Formula, Symmetry, System, Method, Computed widest gap in the density of states around E_F [eV], Computed E_gap (HOMO-LUMO) [eV]
scandium oxysulfide, P6₃/mmc, "neutral vacancy on the oxygen sublattice, 30 atoms per supercell", r²SCAN, 1.587, 0.814